Simulation summary

| formula | space group | case | functional | remark | result |
|---|---|---|---|---|---|
| Na5LiS6 | Amm2 | -1.5% equibiaxial strain in (001) | DFT (r2SCAN) | - | directional harmonic mean hole mass ⟨1/mh*⟩⁻¹ 0.928 mₑ; E(ε) − E(0) 1.963 meV per atom; average in-plane stress (σxx + σyy)/2 (tensile > 0) -1.003 GPa |
| thallium cadmium triiodide | Cmcm | - | WC | - | directional harmonic mean hole mass ⟨1/mh*⟩⁻¹ 0.712 mₑ |
| t-hafnium(IV) oxide | - | - | DFT (r2SCAN) | doubtful | directional harmonic mean hole mass ⟨1/mh*⟩⁻¹ 1.245 mₑ |
| ordered Hg0.4Mg0.6S0.8Se0.2 | R3m | - | DFT-PBEsol | doubtful: the gap is so narrow that the bands may be inverted | directional harmonic mean hole mass ⟨1/mh*⟩⁻¹ 0.172 mₑ |
| ordered AlP0.5As0.5 | R3m | - | DFT (LDA) | - | directional harmonic mean hole mass ⟨1/mh*⟩⁻¹ 0.274 mₑ |
| Cd6S3Se2Te | Cm | ε_[001] = -1.5%, uniaxial | DFT-PBEsol | doubtful: the differences between the cells may be largely numerical noise or rounding | directional harmonic mean hole mass ⟨1/mh*⟩⁻¹ 0.225 mₑ |
| ordered Sn0.5GeSi1.5N4 | Pm | - | SCAN | - | directional harmonic mean hole mass ⟨1/mh*⟩⁻¹ 1.381 mₑ |
| hexagonal InGaO3 | P63/mmc | - | DFT (LDA) | - | directional harmonic mean hole mass ⟨1/mh*⟩⁻¹ 1.596 mₑ |
| ordered Ge0.5Si0.5O2 | Fmmm | - | DFT-PBE | doubtful | directional harmonic mean hole mass ⟨1/mh*⟩⁻¹ 1.733 mₑ |
| ScLuAl2O6 | I-42m | - | DFT-PBE | - | directional harmonic mean hole mass ⟨1/mh*⟩⁻¹ 1.079 mₑ |
| Cu2ScAlO4 | C2/m | +0.5% uniaxial strain along [010] | DFT-PBEsol | doubtful | directional harmonic mean hole mass ⟨1/mh*⟩⁻¹ 5.347 mₑ |
| W2MoS5Se | Cm | - | PBE+D3(BJ) | - | directional harmonic mean hole mass ⟨1/mh*⟩⁻¹ 0.682 mₑ |
| CsAuF2 | R-3m | lattice parameters set to CsAgF2 values | PBEsol+U | doubtful: the gap is so narrow that the bands may be inverted | directional harmonic mean hole mass ⟨1/mh*⟩⁻¹ 1.951 mₑ |
| ordered Ga0.75Al0.25P | R3m | -1.2% equibiaxial strain in (0001) | DFT-PBE | - | directional harmonic mean hole mass ⟨1/mh*⟩⁻¹ 0.273 mₑ; E(ε) − E(0) 3.739 meV per atom; average in-plane stress (σxx + σyy)/2 (tensile > 0) -2.312 GPa |
| PbHfO2S | P4/mmm | - | optB86b-vdW | - | directional harmonic mean hole mass ⟨1/mh*⟩⁻¹ 0.296 mₑ |
| SrPbHf2O6 | P4/mmm | - | SCAN | doubtful | directional harmonic mean hole mass ⟨1/mh*⟩⁻¹ 1.491 mₑ |